First-principles data

compound	space group	case	theory	remark	result
GeSi4H2Br	C2/m	-	r2SCAN+rVV10	-	volume 20 Å³/atom
Mg3ZnO4	C2/m	-	DFT (r2SCAN)	-	formation energy -2.6 eV/atom
monoclinic Fe1 K8 S16 Sb7	No. 5	(110) slab, slab: large	the study of adsorption in HSE06 (starting from r2SCAN+rVV10's structures)	on one of two sides that nearly tie	adsorption energy of H by HSE06 -0.34 eV
orthorhombic N32 Ti29	No. 25	-	DFT (r2SCAN)	-	density 4.90 g/cm³; energy above competing phases 77 meV/atom; cohesive energy 6.55 eV/atom; states at Fermi level 0.36 per eV per atom